Relaxed structures from a DFT study of Sb on Ge's site next to a vacancy of Ge in Ge (Fd-3m); at the measured lattice

They can include metastable forms, forms that only their symmetry keeps from distorting, and reference structures, such as a clean host or a free molecule. Many lattices were held, and may come from another functional. Learned potentials proposed many of the starting structures, and made any amorphous part.

A supercell with the defect (214 Ge and 1 Sb atoms, charge -1, net moment 2 μB), relaxed in HSE06:
215
Lattice="-16.9712 0.0001 0 -0.0001 16.9732 0 0 0 -16.9735" pbc="T T T"
Ge -16.27 0.713 -16.266
Ge -10.604 0.71 -16.263
Ge -4.946 0.707 -16.259
Ge -13.439 3.541 -16.263
Ge -7.775 3.54 -16.261
Ge -2.121 3.546 -16.254
Ge -16.272 6.363 -16.264
Ge -10.608 6.369 -16.259
Ge -4.947 6.368 -16.257
Ge -13.439 9.193 -16.263
Ge -7.769 9.194 -16.254
Ge -2.122 9.193 -16.255
Ge -16.264 12.023 -16.274
Ge -10.602 12.017 -16.266
Ge -4.952 12.014 -16.264
Ge -7.773 14.848 -16.263
Ge -2.122 14.848 -16.263
Ge -13.436 14.851 -16.266
Ge -14.849 10.617 -14.853
Ge -12.013 13.439 -14.854
Ge -0.698 13.438 -14.853
Ge -14.848 16.275 -14.854
Ge -12.019 2.128 -14.848
Ge -6.36 2.125 -14.848
Ge -0.709 2.127 -14.846
Ge -14.854 4.955 -14.847
Ge -9.189 4.955 -14.847
Ge -3.528 4.978 -14.825
Ge -12.025 7.781 -14.844
Ge -6.337 7.787 -14.825
Ge -0.713 7.768 -14.839
Ge -9.188 10.606 -14.846
Ge -3.547 10.602 -14.839
Ge -6.361 13.433 -14.847
Ge -9.187 16.268 -14.848
Ge -3.534 16.262 -14.844
Ge -13.435 0.712 -13.432
Ge -7.776 0.711 -13.432
Ge -2.124 0.708 -13.43
Ge -16.269 3.541 -13.433
Ge -10.603 3.539 -13.432
Ge -4.948 3.544 -13.433
Ge -13.437 6.362 -13.429
Ge -7.77 6.367 -13.433
Ge -2.153 6.427 -13.36
Ge -16.254 9.188 -13.448
Ge -10.607 9.191 -13.43
Ge -4.888 9.162 -13.36
Ge -13.428 12.023 -13.438
Ge -7.775 12.018 -13.433
Ge -2.127 12.032 -13.447
Ge -4.953 14.85 -13.429
Ge -16.264 14.86 -13.438
Ge -10.602 14.852 -13.432
Ge -14.855 2.127 -12.021
Ge -9.188 2.126 -12.019
Ge -3.534 2.128 -12.018
Ge -12.018 4.952 -12.016
Ge -6.349 4.966 -12.015
Ge -0.706 4.964 -12.024
Ge -14.862 7.768 -12.017
Ge -9.187 7.781 -12.018
Ge -12.023 10.603 -12.018
Ge -6.351 10.609 -12.024
Ge -14.848 13.439 -12.032
Ge -9.188 13.431 -12.021
Ge -3.547 13.425 -12.018
Ge -12.018 16.269 -12.018
Ge -6.363 16.269 -12.016
Ge -0.712 16.264 -12.018
Ge -3.355 7.96 -11.791
Sb -0.977 10.337 -11.754
Ge -16.272 0.708 -10.606
Ge -10.604 0.71 -10.608
Ge -4.947 0.708 -10.603
Ge -13.448 3.546 -10.609
Ge -7.772 3.542 -10.608
Ge -2.123 3.547 -10.607
Ge -16.342 6.428 -10.577
Ge -10.606 6.368 -10.603
Ge -4.906 6.409 -10.635
Ge -13.447 9.193 -10.608
Ge -7.768 9.192 -10.607
Ge -4.888 11.945 -10.577
Ge -16.254 12.033 -10.603
Ge -10.607 12.015 -10.606
Ge -13.439 14.849 -10.608
Ge -7.769 14.839 -10.609
Ge -2.122 14.84 -10.608
Ge -0.941 7.96 -9.373
Ge -3.355 10.375 -9.373
Ge -12.027 2.127 -9.193
Ge -6.36 2.127 -9.193
Ge -0.712 2.128 -9.196
Ge -14.877 4.978 -9.202
Ge -9.188 4.955 -9.193
Ge -3.539 4.965 -9.191
Ge -12.027 7.783 -9.197
Ge -6.35 7.776 -9.191
Ge -14.862 10.603 -9.183
Ge -9.187 10.604 -9.196
Ge -12.025 13.43 -9.196
Ge -6.337 13.41 -9.202
Ge -0.713 13.425 -9.183
Ge -14.857 16.262 -9.196
Ge -9.187 16.26 -9.193
Ge -3.532 16.26 -9.197
Ge -13.442 0.706 -7.783
Ge -7.774 0.704 -7.784
Ge -2.126 0.708 -7.783
Ge -16.269 3.544 -7.782
Ge -10.61 3.541 -7.784
Ge -4.946 3.541 -7.783
Ge -13.445 6.368 -7.782
Ge -7.773 6.369 -7.783
Ge -2.095 6.408 -7.822
Ge -16.342 9.163 -7.842
Ge -10.606 9.189 -7.783
Ge -4.907 9.22 -7.822
Ge -2.153 11.945 -7.842
Ge -13.437 12.015 -7.777
Ge -7.771 12.018 -7.782
Ge -16.272 14.849 -7.777
Ge -10.608 14.845 -7.783
Ge -4.947 14.842 -7.782
Ge -14.854 2.125 -6.37
Ge -9.19 2.124 -6.372
Ge -3.536 2.127 -6.37
Ge -12.025 4.955 -6.369
Ge -6.36 4.955 -6.369
Ge -0.715 4.965 -6.379
Ge -14.877 7.788 -6.393
Ge -9.188 7.779 -6.37
Ge -3.539 7.776 -6.379
Ge -12.018 10.603 -6.367
Ge -6.35 10.601 -6.379
Ge -0.707 10.609 -6.378
Ge -14.854 13.433 -6.369
Ge -9.189 13.433 -6.37
Ge -3.528 13.41 -6.393
Ge -12.023 16.265 -6.372
Ge -6.36 16.262 -6.37
Ge -0.713 16.269 -6.367
Ge -16.27 0.712 -4.953
Ge -10.607 0.707 -4.957
Ge -4.946 0.704 -4.956
Ge -13.441 3.54 -4.954
Ge -7.775 3.54 -4.954
Ge -2.122 3.542 -4.957
Ge -16.269 6.367 -4.959
Ge -10.61 6.37 -4.956
Ge -4.946 6.369 -4.956
Ge -13.448 9.194 -4.961
Ge -7.773 9.193 -4.957
Ge -2.123 9.192 -4.961
Ge -16.269 12.018 -4.955
Ge -10.603 12.017 -4.953
Ge -4.948 12.018 -4.959
Ge -13.439 14.848 -4.956
Ge -7.775 14.846 -4.954
Ge -2.121 14.839 -4.96
Ge -12.022 2.127 -3.541
Ge -6.358 2.124 -3.539
Ge -0.711 2.126 -3.54
Ge -14.854 4.956 -3.54
Ge -9.191 4.958 -3.539
Ge -3.537 4.956 -3.542
Ge -12.027 7.779 -3.542
Ge -6.359 7.778 -3.542
Ge -0.712 7.781 -3.542
Ge -14.855 10.607 -3.541
Ge -9.188 10.605 -3.54
Ge -3.534 10.604 -3.542
Ge -12.019 13.434 -3.542
Ge -6.359 13.433 -3.54
Ge -0.709 13.431 -3.541
Ge -14.853 16.268 -3.542
Ge -9.188 16.265 -3.542
Ge -3.537 16.26 -3.542
Ge -13.439 0.71 -2.124
Ge -7.773 0.707 -2.121
Ge -2.122 0.71 -2.124
Ge -16.27 3.54 -2.125
Ge -10.608 3.542 -2.122
Ge -4.946 3.541 -2.118
Ge -13.442 6.369 -2.121
Ge -7.774 6.37 -2.118
Ge -2.127 6.369 -2.123
Ge -16.271 9.191 -2.122
Ge -10.604 9.194 -2.125
Ge -4.947 9.189 -2.123
Ge -13.435 12.017 -2.127
Ge -7.775 12.017 -2.125
Ge -2.124 12.015 -2.122
Ge -10.605 14.848 -2.124
Ge -4.946 14.845 -2.121
Ge -16.27 14.852 -2.127
Ge -14.853 2.128 -0.709
Ge -9.188 2.127 -0.707
Ge -3.536 2.127 -0.701
Ge -12.023 4.958 -0.706
Ge -6.36 4.955 -0.703
Ge -0.713 4.953 -0.71
Ge -14.857 7.782 -0.703
Ge -9.188 7.779 -0.701
Ge -3.532 7.783 -0.702
Ge -12.019 10.603 -0.71
Ge -6.362 10.602 -0.71
Ge -0.712 10.603 -0.705
Ge -14.848 13.439 -0.716
Ge -9.187 13.434 -0.709
Ge -3.534 13.43 -0.703
Ge -12.019 16.269 -0.71
Ge -6.357 16.265 -0.706
Ge -0.712 16.268 -0.71

A supercell with the defect (214 Ge and 1 Sb atoms, charge -1), relaxed in HSE06:
215
Lattice="-16.9712 0.0001 0 -0.0001 16.9732 0 0 0 -16.9735" pbc="T T T"
Ge -16.261 0.702 -16.276
Ge -10.599 0.707 -16.266
Ge -4.944 0.71 -16.261
Ge -13.43 3.537 -16.271
Ge -7.773 3.542 -16.263
Ge -2.115 3.545 -16.258
Ge -16.263 6.36 -16.271
Ge -10.601 6.37 -16.265
Ge -13.431 9.194 -16.272
Ge -2.118 9.191 -16.252
Ge -16.264 12.021 -16.271
Ge -10.6 12.018 -16.267
Ge -4.95 12.015 -16.255
Ge -13.433 14.847 -16.271
Ge -2.12 14.849 -16.267
Ge -7.774 14.85 -16.26
Ge -4.936 6.377 -16.245
Ge -7.729 9.193 -16.215
Ge -12.013 2.124 -14.855
Ge -0.706 2.11 -14.863
Ge -14.845 4.948 -14.856
Ge -9.184 4.956 -14.851
Ge -12.016 7.782 -14.854
Ge -14.842 10.615 -14.859
Ge -12.013 13.437 -14.854
Ge -0.699 13.441 -14.852
Ge -14.845 16.267 -14.858
Ge -6.359 2.127 -14.849
Ge -3.521 4.97 -14.826
Ge -6.274 7.794 -14.76
Ge -0.697 7.768 -14.842
Ge -9.183 10.605 -14.845
Ge -3.528 10.6 -14.824
Ge -6.361 13.433 -14.843
Ge -9.185 16.267 -14.849
Ge -3.536 16.259 -14.848
Ge -16.247 3.503 -13.457
Ge -16.247 9.197 -13.452
Ge -13.427 0.703 -13.441
Ge -7.775 0.712 -13.432
Ge -2.122 0.703 -13.437
Ge -10.599 3.54 -13.436
Ge -4.943 3.543 -13.43
Ge -13.429 6.361 -13.438
Ge -7.763 6.374 -13.425
Ge -2.106 6.387 -13.369
Ge -10.603 9.191 -13.432
Ge -13.428 12.022 -13.439
Ge -7.758 12.005 -13.421
Ge -2.128 12.051 -13.438
Ge -10.599 14.848 -13.436
Ge -16.263 14.86 -13.439
Ge -4.951 14.852 -13.429
Ge -4.791 9.18 -13.26
Ge -0.671 4.91 -12.051
Ge -14.84 2.111 -12.025
Ge -9.187 2.128 -12.022
Ge -3.531 2.12 -12.017
Ge -12.013 4.953 -12.025
Ge -6.343 4.966 -12.014
Ge -14.858 7.764 -12.033
Ge -9.185 7.786 -12.017
Ge -12.024 10.602 -12.021
Ge -6.312 10.624 -11.978
Ge -14.845 13.444 -12.034
Ge -9.184 13.431 -12.019
Ge -3.567 13.425 -11.998
Ge -12.013 16.265 -12.023
Ge -6.369 16.267 -12.017
Ge -0.713 16.264 -12.019
Sb -0.96 10.356 -11.763
Ge -3.244 7.831 -11.708
Ge -16.266 0.704 -10.61
Ge -10.608 0.716 -10.608
Ge -4.952 0.704 -10.602
Ge -13.442 3.543 -10.614
Ge -7.771 3.544 -10.603
Ge -2.121 3.544 -10.608
Ge -16.313 6.377 -10.612
Ge -10.605 6.372 -10.608
Ge -4.912 6.386 -10.59
Ge -13.45 9.191 -10.613
Ge -7.757 9.192 -10.6
Ge -10.606 12.015 -10.608
Ge -16.256 12.054 -10.602
Ge -2.125 14.843 -10.606
Ge -13.433 14.851 -10.61
Ge -7.783 14.852 -10.601
Ge -4.903 11.991 -10.505
Ge -1.018 7.834 -9.523
Ge -3.317 10.383 -9.445
Ge -12.025 2.13 -9.195
Ge -6.369 2.117 -9.192
Ge -0.713 2.12 -9.199
Ge -3.553 4.929 -9.171
Ge -14.865 4.96 -9.205
Ge -9.19 4.959 -9.194
Ge -12.025 7.784 -9.199
Ge -6.334 7.793 -9.168
Ge -14.878 10.597 -9.201
Ge -9.183 10.608 -9.195
Ge -12.026 13.429 -9.198
Ge -6.361 13.445 -9.193
Ge -0.731 13.424 -9.168
Ge -14.855 16.26 -9.196
Ge -9.201 16.268 -9.193
Ge -3.538 16.26 -9.191
Ge -16.444 9.172 -7.946
Ge -13.442 0.709 -7.785
Ge -7.787 0.707 -7.777
Ge -2.128 0.704 -7.778
Ge -16.271 3.541 -7.786
Ge -10.611 3.544 -7.782
Ge -4.962 3.518 -7.766
Ge -13.453 6.374 -7.791
Ge -7.773 6.371 -7.781
Ge -2.124 6.396 -7.833
Ge -10.605 9.193 -7.787
Ge -4.891 9.281 -7.842
Ge -13.446 12.014 -7.78
Ge -7.773 12.026 -7.774
Ge -2.225 11.975 -7.847
Ge -10.614 14.847 -7.779
Ge -16.273 14.851 -7.779
Ge -4.959 14.856 -7.77
Ge -14.941 7.793 -6.459
Ge -14.853 2.126 -6.37
Ge -9.196 2.129 -6.365
Ge -3.538 2.117 -6.359
Ge -12.027 4.96 -6.369
Ge -6.366 4.956 -6.362
Ge -0.717 4.968 -6.389
Ge -9.187 7.784 -6.368
Ge -3.558 7.792 -6.404
Ge -12.026 10.603 -6.373
Ge -6.351 10.601 -6.379
Ge -0.755 10.615 -6.426
Ge -14.857 13.432 -6.371
Ge -9.198 13.432 -6.367
Ge -3.535 13.436 -6.376
Ge -12.027 16.266 -6.37
Ge -6.37 16.272 -6.359
Ge -0.714 16.265 -6.361
Ge -16.269 0.711 -4.954
Ge -10.613 0.709 -4.955
Ge -13.439 3.542 -4.956
Ge -2.125 3.544 -4.958
Ge -16.276 6.374 -4.967
Ge -10.61 6.373 -4.955
Ge -4.945 6.372 -4.959
Ge -13.487 9.193 -5.001
Ge -7.774 9.2 -4.955
Ge -2.132 9.19 -4.974
Ge -16.284 12.002 -4.982
Ge -10.613 12.018 -4.95
Ge -4.954 12.025 -4.958
Ge -13.442 14.85 -4.955
Ge -4.952 0.707 -4.942
Ge -7.781 3.542 -4.948
Ge -7.783 14.847 -4.946
Ge -2.13 14.849 -4.949
Ge -12.039 7.783 -3.558
Ge -12.021 2.127 -3.542
Ge -6.365 2.129 -3.532
Ge -0.708 2.128 -3.542
Ge -14.851 4.956 -3.546
Ge -9.193 4.959 -3.535
Ge -3.536 4.959 -3.54
Ge -6.36 7.783 -3.543
Ge -0.713 7.787 -3.546
Ge -14.861 10.605 -3.549
Ge -9.188 10.605 -3.541
Ge -3.534 10.608 -3.546
Ge -12.025 13.436 -3.543
Ge -6.36 13.431 -3.534
Ge -0.713 13.427 -3.548
Ge -14.854 16.266 -3.543
Ge -9.193 16.271 -3.537
Ge -3.537 16.267 -3.528
Ge -13.436 0.707 -2.13
Ge -7.775 0.709 -2.115
Ge -2.121 0.716 -2.12
Ge -16.265 3.54 -2.13
Ge -10.604 3.542 -2.124
Ge -4.947 3.545 -2.118
Ge -13.438 6.371 -2.128
Ge -7.773 6.372 -2.118
Ge -2.121 6.372 -2.125
Ge -16.271 9.193 -2.125
Ge -10.603 9.199 -2.126
Ge -4.943 9.193 -2.125
Ge -13.438 12.019 -2.13
Ge -7.777 12.018 -2.116
Ge -2.123 12.015 -2.122
Ge -16.266 14.846 -2.131
Ge -10.606 14.848 -2.124
Ge -4.951 14.847 -2.115
Ge -14.847 2.124 -0.716
Ge -9.188 2.127 -0.707
Ge -3.536 2.131 -0.703
Ge -12.017 4.955 -0.712
Ge -6.359 4.961 -0.699
Ge -0.706 4.953 -0.715
Ge -14.851 7.784 -0.712
Ge -9.171 7.782 -0.69
Ge -3.53 7.784 -0.705
Ge -12.017 10.607 -0.714
Ge -6.356 10.603 -0.703
Ge -0.71 10.603 -0.704
Ge -14.85 13.435 -0.716
Ge -9.185 13.436 -0.706
Ge -3.532 13.429 -0.702
Ge -12.017 16.268 -0.713
Ge -6.359 16.266 -0.701
Ge -0.708 16.263 -0.716
